Simulation summary

DFT (PBEsol) predicts that Li2PbF6 (R3) has a c33 of 47.36 GPa, a c44 of 16.15 GPa, a Hill-averaged Poisson ratio of 0.257, a longitudinal acoustic velocity (polycrystalline average) of 3.338 km s⁻¹, a speed of sound (shear waves, polycrystal) of 1.909 km s⁻¹ and a Debye temperature Θ_D from the average sound velocity of 271.7 K.
DFT (PBEsol) gives LiCd2InTe4 (I-42m) a c33 of 43.91 GPa, a c44 of 16.69 GPa, a Hill-averaged Poisson ratio of 0.335, a longitudinal acoustic velocity (polycrystalline average) of 3.010 km s⁻¹, a speed of sound (shear waves, polycrystal) of 1.498 km s⁻¹ and a Debye temperature Θ_D from the average sound velocity of 155.5 K.
r2SCAN meta-GGA predicts that CdMg5Te6 (P3m1) has a c33 of 63.92 GPa, a c44 of 12.08 GPa, a Hill-averaged Poisson ratio of 0.339, a longitudinal acoustic velocity (polycrystalline average) of 3.737 km s⁻¹, a speed of sound (shear waves, polycrystal) of 1.845 km s⁻¹ and a Debye temperature Θ_D from the average sound velocity of 190.4 K.
DFT (PBEsol) gives ZrAgAl (P-62m) a c33 of 171.5 GPa, a c44 of 76.91 GPa, a Hill-averaged Poisson ratio of 0.304, a longitudinal acoustic velocity (polycrystalline average) of 5.389 km s⁻¹, a speed of sound (shear waves, polycrystal) of 2.860 km s⁻¹ and a Debye temperature Θ_D from the average sound velocity of 361.0 K.
DFT (PBEsol) gives BaHfN2 (P4/nmm) a c33 of 140.9 GPa, a c44 of 33.64 GPa, a Hill-averaged Poisson ratio of 0.334, a longitudinal acoustic velocity (polycrystalline average) of 4.593 km s⁻¹, a speed of sound (shear waves, polycrystal) of 2.295 km s⁻¹ and a Debye temperature Θ_D from the average sound velocity of 295.4 K.
rev-vdW-DF2 gives SnGeSe3 (P-31m) a c33 of 35.35 GPa, a c44 of 8.57 GPa and a Hill-averaged Poisson ratio of 0.311.
r2SCAN+rVV10 predicts that TaPtS3Se (P3m1) has a c33 of 34.53 GPa, a c44 of 14.92 GPa and a Hill-averaged Poisson ratio of 0.236.
DFT (PBEsol) gives SiP2O7 (P63/m) a c33 of 342.1 GPa, a c44 of 45.03 GPa, a Hill-averaged Poisson ratio of 0.182, a longitudinal acoustic velocity (polycrystalline average) of 7.862 km s⁻¹, a speed of sound (shear waves, polycrystal) of 4.902 km s⁻¹ and a Debye temperature Θ_D from the average sound velocity of 708.0 K.